DFT results

triclinic Hg2BO3 (space group P-1, #2) by r²SCAN+D4 -> magnetic moment 0.0 μB per atom
monoclinic AgRhF4 (space group P2/m, #10) by r2SCAN meta-GGA -> magnetic moment 0.0 μB per atom
tetragonal Nb4PdSn2Si (space group I4/mcm, #140) by r2SCAN meta-GGA -> volume per atom 18 Å3/atom
orthorhombic TlNi2S3 (space group Cmcm, #63) by r²SCAN+rVV10 -> magnetic moment 0.0 μB per atom
alpha-Na2Si2O5 by r²SCAN+rVV10 -> calculated band gap 5.1 eV
beta-MgH2 (space group Pa-3, #205), temperature: 300, carriers: holes, doping: 19 by strained cells' stresses (r²SCAN+rVV10) -> longitudinal elastic modulus (AMSET input) 117 GPa
KSnBr3 (space group R3c) by r²SCAN+rVV10 -> static k value 20
orthorhombic LuGaGeO5 (space group Pbam, #55) by r2SCAN meta-GGA -> electron effective mass for density of states calculations 0.33 m0, minimum directional electron effective mass 0.31 m0, electron effective mass in the heaviest direction 0.38 m0, splitting between the lowest and next conduction bands at the conduction band minimum 1.78 eV, hole density-of-states effective mass 5.58 m0, mh* along the lightest direction 2.30 m0
hexagonal YMgGa (space group P-62m, #189) by r2SCAN meta-GGA -> plasmonic figure of merit −ε′/ε″ at 300 nm 0.42, reflectivity at 300 nm 48 %, visible light transmission (VLT) at 10 nm film thickness 18 %
hexagonal LiTm2PS2 (space group P63mc, #186), temperature: 300 by Boltzmann equation in PET-OMat, on a structure that the potential relaxed and DFT didn't -> average κL at 300 K (MLIP, BTE) 5.90 W m⁻¹ K⁻¹, κL along the highest-κL direction (BTE, MLIP, 300 K) 7.71 W m⁻¹ K⁻¹, lattice thermal conductivity along the least conductive direction at 300 K (BTE, machine-learned potential) 2.28 W m⁻¹ K⁻¹, highest-to-lowest directional ratio of lattice thermal conductivity κl at 300 K obtained by solving the BTE with a machine learning potential (MLP) 3.38, average isotopically pure lattice thermal conductivity at 300 K (BTE, machine-learning potential) 5.93 W m⁻¹ K⁻¹, mean frequency-normalised phonon linewidth at 300 K from MLIP-based Boltzmann transport 2.2 %
hexagonal Li2Be3Si (space group P63/mmc, #194) by r2SCAN meta-GGA -> ΔHf -0.1 eV atom⁻¹
orthorhombic Ba2VN3 (space group Cmce, #64) by r²SCAN+rVV10 -> mass per unit volume 5.59 g cm⁻³, decomposition energy ΔEd (compound minus competing phases) -184 meV per atom, E_coh 5.32 eV atom⁻¹
hexagonal Li3NiCu2Al3 (space group P-62m, #189) by DFT (PBE) -> mass per unit volume 3.86 g cm⁻³, decomposition energy ΔEd (compound minus competing phases) 79 meV per atom, E_coh 3.23 eV atom⁻¹, total DOS at the Fermi energy 0.38 per eV per atom
rhombohedral Tl3InBrCl3 (space group R3m, #160) by G0W0 with spin-orbit coupling -> calculated band gap 2.8 eV
zircon-type ScAsO4 (space group I41/amd, #141) by HSE06 hybrid DFT -> calculated direct band gap 6.00 eV
SrSnS2 (space group Pm) by r2SCAN meta-GGA -> effective hole mass mh* along the direction of largest mass 1.23 m0, energy separation between the highest and second-highest valence bands at the VBM k-point 2.62 eV, minimum CB to CB+1 separation ΔE_min around the CBM 1.24 eV, smallest energy separation to the next band among states near the valence band maximum 2.29 eV, heaviest directional mass among electrons and holes 1.23 m0
monoclinic CsHfIO6 (space group P2/c, #13) by r²SCAN+rVV10 -> static k value 15
orthorhombic Ag2HgAs2 (space group Cmcm, #63) by r²SCAN+rVV10 -> calculated band gap 0.4 eV
NaLi2BrCl2 (space group Cmc21) by r²SCAN, of the electrons alone, at long wavelengths -> refr. index 1.546, n_max − n_min 0.016
tetragonal ThAgAsO (space group P4/nmm, #129) by r2SCAN meta-GGA -> calculated band gap 0.2 eV
tetragonal Na2HgSnS4 (space group I-4, #82) by r²SCAN+rVV10 -> calculated direct band gap 1.96 eV
tetragonal BaZnAsH (space group P4/nmm, #129), temperature: 300 by PET-OMat, anharmonic (SCPH), on a structure that the potential relaxed and DFT didn't -> static frequency of the softest supercell mode at 300 K from SCPH with an MLIP 36 cm-1, static frequency of the softest cell-doubling mode at 300 K (SCPH, machine-learned potential) 36 cm-1, static SCPH frequency of the lowest zone-center optical mode (when polar) at 300 K using an MLIP 66 cm-1, anharmonicity measure σ^A at 300 K (SCPH, MLIP) 0.32, SCPH phonon free energy at 300 K using a machine learning interatomic potential -5.7 meV per atom, temperature above which the structure is dynamically stable by SCPH with a machine-learning interatomic potential 0.0 K
Ti3B4 (space group Immm) by r2SCAN meta-GGA -> volume per atom 10 Å3/atom
trigonal KTi2Ni3Sb3 (space group P3m1, #156) by r2SCAN meta-GGA -> mass per unit volume 5.98 g cm⁻³, decomposition energy ΔEd (compound minus competing phases) 80 meV per atom, E_coh 4.06 eV atom⁻¹, total DOS at the Fermi energy 0.55 per eV per atom